Computed values

Crystal & Symmetry & System & Theory & Remark & Result \\
\hline
ordered PbS$_{0.5}$Te$_{0.5}$ & Pmc2$_1$, no. 26 & gallium-for-lead substitution ($\mathrm{Ga_{Pb}}$) (6-fold site), substituted fraction x = 1/16 & HSE06 & - & substitutional energy 0.61 eV \\
TiHg & - & (101) film, t ≈ 14 Å, outermost Hg atoms replaced with Pd & PBEsol & doubtful & work function 4.24 eV \\
CoNiCu$_3$ & I4mm, no. 107 & (1 1 0) facet, t$_{film}$ = 3.5 Å & PET-OMat-S (machine-learned potential) & - & surface energy γ 1.94 J/m^2 \\
Ti$_3$PdNi$_2$ & P4/mmm, no. 123 & (1 1 0) facet, t$_{film}$ = 7.9 Å & r2SCAN+rVV10 & - & work function 4.16 eV \\
Sc$_2$Au$_4$ZnGa & R$\bar{3}$m, no. 166 & (10$\bar{1}$0) facet, t$_{film}$ = 6.6 Å & r2SCAN & - & average DOS within approximately ±0.2 eV of the Fermi level 0.522 states/eV per atom \\
Sc$_2$In$_2$AlN$_5$ & R$\bar{3}$m, no. 166 & neutral indium vacancy ($\mathrm{V_{In}}$), 40-atom host supercell & r2SCAN & - & avg. 1NN radial relaxation around the defect (+ outward, − inward) 0.108 Å; greatest distance moved by any host atom 0.119 Å \\
chalcopyrite CuInS2 & I-42d & Bi substituting for S, 1 in 16 & LDA & doubtful: it includes the strain energy of another functional's geometry & substitutional energy 2.32 eV \\
NbNi$_2$ & I4/mmm, no. 139 & neutral nickel antisite on the niobium site ($\mathrm{Ni_{Nb}}$), 27-site supercell, μ_Ni at the Ni-rich limit & r2SCAN & - & E$_f$ 0.53 eV \\
Hf$_2$Zr$_3$Se$_7$Te$_3$ & Cm, no. 8 & sheet, 1-layer & HSE06+D3(BJ) & - & calculated minimum direct band gap 0.479 eV \\
Sr$_2$CrO$_3$ & Immm, no. 71 & - & TM & - & calculated band gap 0.00 eV \\
Sc$_5$AsTe$_5$ & C2/m, no. 12 & - & PBEsol & - & average DOS within approximately ±0.4 eV of the Fermi level 0.393 states/eV per atom \\
ordered PbS$_{0.125}$Se$_{0.875}$ & Pmmm, no. 47 & neutral lead vacancy ($\mathrm{V_{Pb}}$) (site 2 of 4), 32-atom host supercell & r2SCAN & - & avg. 1NN radial relaxation around the defect (+ outward, − inward) 0.031 Å; greatest distance moved by any host atom 0.145 Å \\
Au$_4$InP$_{10}$ & R3m, no. 160 & - & vdW-DF-C09 & - & average DOS within approximately ±0.4 eV of the Fermi level 0.278 states/eV per atom \\
Mo$_2$AlC & R3m, no. 160 & manganese-for-molybdenum substitution ($\mathrm{Mn_{Mo}}$) (site 2 of 2), substituted fraction x = 1/14 & HSE06 & - & average DOS within approximately ±0.4 eV of the Fermi level 0.371 states/eV per atom; spin polarisation near the Fermi level -4.36 %; net magnetic moment of the simulation cell (spin only) 4.49 Bohr magnetons; largest atomic spin magnetic moment 3.789 Bohr magnetons \\
CsAuClF$_2$ & C2/m, no. 12 & - & r2SCAN & - & volume per atom 27.3 A^3/atom \\
MgCdZnSe$_3$ & Cm, no. 8 & neutral zinc vacancy ($\mathrm{V_{Zn}}$), 36-atom supercell, referenced to the pure elements & PBEsol & - & E$_f$ 3.66 eV \\
hcp iron & P6$_3$/mmc, no. 194 & substitutional beryllium ($\mathrm{Be_{Fe}}$), substituted fraction x = 1/36 & PBEsol & doubtful: it relaxed to a cell whose proportions differ from the given one's by over 8% & average DOS within approximately ±0.4 eV of the Fermi level 1.208 states/eV per atom; spin polarisation near the Fermi level 1.64 %; net magnetic moment of the simulation cell (spin only) 3.004 Bohr magnetons; largest atomic spin magnetic moment 0.939 Bohr magnetons \\
Au$_2$GeSb & R$\bar{3}$m, no. 166 & (11$\bar{2}$0) facet, t$_{film}$ = 7.9 Å & r2SCAN+SOC & - & average DOS within approximately ±0.2 eV of the Fermi level 0.478 states/eV per atom \\
TiRu$_4$Ge$_3$ & Pmmm, no. 47 & - & MACE-MPA-0 (machine-learned potential) & - & Debye characteristic temperature from elastic data 445.8 K \\
Y$_4$Hf$_2$As$_5$P & Cm, no. 8 & - & PBEsol & - & volume per atom 21.7 A^3/atom \\
Sr$_2$CuAgZn & Cm, no. 8 & - & BEEF-vdW & - & average DOS within approximately ±0.4 eV of the Fermi level 0.553 states/eV per atom; Sr$_2$Cu$_2$Zn–Sr$_2$Ag$_2$Zn mixing energy (Immm endmembers as reference) 5.968 meV per atom \\
rhombohedral barium bismuth oxide & - & Ir-on-Bi substitution (site 2 of 2), 1 in 8 & SevenNet-0 (machine-learned potential) & - & substitutional energy 1.14 eV \\
HfTa$_2$NbC$_4$ & R3m, no. 160 & (11$\bar{2}$0) facet, t$_{film}$ = 7.9 Å & PBEsol & - & work function 3.82 eV \\
Ba$_2$GaBi$_5$ & I4mm, no. 107 & indium-for-gallium substitution ($\mathrm{In_{Ga}}$), substituted fraction x = 1/4 & PBEsol & - & substitutional energy -0.26 eV \\